Simulation summary

Crystal & Symmetry & Functional & Density [g/cm³] & Mean distance to the nearest neighbour [Å] & Lattice constant a [Å] & Lattice constant c [Å] & Mean distance from the Hg site to its 4 nearest neighbours [Å] \\
\hline
CdHg4S2Se3 & R3m & r2SCAN meta-GGA & 7.216 & 2.608 & 4.292 & 52.61 & 2.637 \\